Task: estimate the GGA-PBEsol result for Cu₃Pt₅ (R3̄m).
Answer: formation energy per atom -0.14 eV atom⁻¹

Task: estimate the HSE06 result for Pt₂RhB (Pmmn) (remark: doubtful: it includes the strain energy of another functional's geometry).
Answer: formation energy per atom -0.28 eV atom⁻¹

Q: What does OFR2 give for Ni₂MgCa₂ (Immm) (remark: doubtful: it includes the strain energy of another functional's geometry)?
A: The formation energy per atom is -0.11 eV atom⁻¹.

Q: What does PET-OMAD-S (machine-learned potential) give for SnCu₂Sr (P6₃/mmc)?
A: The formation energy per atom is -0.26 eV atom⁻¹.

Task: estimate the MACE-MPA-0 (machine-learned potential) result for AgPd₂W (P4/mmm).
Answer: formation energy per atom -0.05 eV atom⁻¹

Q: What does r²SCAN give for CsClF₂ (C2/m)?
A: The formation energy per atom is -1.83 eV atom⁻¹.

Task: estimate the GGA-PBEsol result for Cs2SCl4Br2 (I4/mmm).
Answer: formation energy per atom -1.10 eV atom⁻¹

Task: estimate the PET-OMAD-S (machine-learned potential) result for MgHf3N (Cmcm).
Answer: formation energy per atom -0.77 eV atom⁻¹

Task: estimate the r²SCAN+D3(BJ)-ATM result for YLaO₂ (R3̄m).
Answer: formation energy per atom -3.10 eV atom⁻¹

Q: What does PET-OMAD-S (machine-learned potential) give for W4Os8Ga3Sn (I4/mmm)?
A: The formation energy per atom is 0.11 eV atom⁻¹.

Q: What does r²SCAN+rVV10 give for GaCo₄Mn₃ (I4/mmm) (remark: doubtful: it includes the strain energy of another functional's geometry)?
A: The formation energy per atom is -0.21 eV atom⁻¹.

Q: What does BLYP give for Pd₃Mn₂ (I4/mmm) (remark: not the ground state; doubtful: it includes the strain energy of another functional's geometry)?
A: The formation energy per atom is -0.25 eV atom⁻¹.